DFT results

Within DFT-PBEsol, a lone Ir ad-atom on Pd(111) is found to have a closest Pd separation at the diffusion saddle point (lowest-barrier hop) of 2.40 angstrom, an adatom height at the transition state of the easiest hop, relative to the clean surface's outermost atom of 1.71 angstrom, a Bader charge at the saddle point of the lowest-barrier hop of 0.00 e and an adatom spin moment magnitude (Hirshfeld) at the lowest-barrier hopping saddle point of 1.54 Bohr magnetons.